DFT results

formula & system & method & remark & ground-state Bader charge of Cu [e] & atoms-in-molecules (AIM) charge on Cu with the core vacancy present and its charge counted [e] \\
\hline
bare Cu(100) surface & surface Cu atom (bonded to 8 Cu, and to N of the adsorbate; 0.2 Å above the adsorbate-free surface's top heavy atom; one of 3 alike) beside reacted Sn(NMe2)4 (split into C6H18N3Sn (on Cu) and C2H6N (on Cu)), surface concentration Γ = 0.99 nm⁻² & r²SCAN on r²SCAN+rVV10 geometries & other products may be lower & 0.19 & 0.69 \\